{"formula": "Ti3Nb4N7", "sg": "R-3m", "xc": "PET-OMat-S (machine-learned potential)", "elastic modulus C44 [GPa]": 162.3, "Hill-averaged Poisson ratio": 0.314, "polycrystalline P-wave velocity [km/s]": 7.859, "speed of sound (shear waves, polycrystal) [km/s]": 4.092, "Debye temperature (elastic) [K]": 624.0}
{"formula": "MnCoNbSi2", "sg": "I-4m2", "xc": "r2SCAN", "remark": "not the ground state; doubtful", "elastic modulus C44 [GPa]": 85.08, "M_orb for the most magnetic atomic species [Bohr magnetons]": 0.026, "Hill-averaged Poisson ratio": 0.305, "polycrystalline P-wave velocity [km/s]": 6.553, "speed of sound (shear waves, polycrystal) [km/s]": 3.471, "Debye temperature (elastic) [K]": 484.7}